Simulation summary

dielectric-dependent r2SCAN hybrid on r2SCAN geometries gives the interstitial-type Frank partial dislocation in C (space group Fd-3m) (Burgers vector 1/3⟨111⟩, line along ⟨110⟩, fault plane (111), core structure: 5/7 ring, with every atom fourfold, dipole array with cores 13 Å apart) (remark: the same calculation in HSE06 missed its lab check) a highest filled level above the bulk valence band (with a bulk gap of 5.59 eV) of 0.14 eV and a lowest empty level above the bulk valence band (with a bulk gap of 5.59 eV) of 4.52 eV.
transition-state theory on rev-vdW-DF2//r2SCAN+rVV10 gives the reaction O-H* + acetone → O-(acetone·H)* on a-SiO₂ (4.1 OH/nm²) (in-plane cell area 1.45 nm², pressure of the gas 10 Pa) (remark: this method missed its lab check on sticking probabilities; one patch of a glass that a learned potential made; the product can fall back, so it assumes a further step that takes 1 s; the slab has a lower form) a log10 of the net rate per site in s⁻¹, ignoring competing reactions (150 °C) of -10.2, a log10 of the net rate per site in s⁻¹, ignoring competing reactions (250 °C) of -11.0, a log10 of the net rate per site in s⁻¹, ignoring competing reactions (350 °C) of -11.6 and a log10 of the net rate per site in s⁻¹, ignoring competing reactions (450 °C) of -12.0.